First-principles data

Task: estimate the PBE0 result for CsLuF4 (space group Fd-3m, #227).
Answer: volume 17 Å³ per atom